Compound; Case; Method; Remark; Apparent reaction barrier measured from the isolated neutral site and gaseous H2O [eV]
a regular Hf-O bond near the interface of orthorhombic HfO2(100) on amorphous SiO2; 0.6 Å into the orthorhombic HfO2 from interface 1, total charge 0, reaction: Hf-O + H2O → Hf-OH + H-O; HISS; "one path at one site in one model; a route with other bond changes is lower; not checked against measurements"; 0.35
a regular Si-N bond near the interface of Si3N4 on Si(001); 1.8 Å into the amorphous Si3N4 from interface 1, total charge 0, reaction: among the atoms of Si-N + H2O, a step that breaks Si-N and O-H and forms Si-O and N-H; HSE06; "one path at one site in one model; a more direct path may be much lower; more than one step, with one saddle converged; not checked against measurements"; 1.73